Si(100)-(2×1), with one H on each dimer atom, etch step (*Si)2(*SiH)SiH + MeOH(g) → (*Si)2(*SiH)Si(OCH3) + H2(g) (MeOH replacing H), 1.18 nm² cell; ωB97M-V//r²SCAN+rVV10 (remark: not checked against measurements); adsorption energy before reaction (negative if bound) -0.34 eV; reaction energy (from the separated reactants to the separated products) -0.73 eV; reaction energy (from the separated reactants to the adsorbed products, before desorption) -0.80 eV; desorption energy of the gaseous product 0.07 eV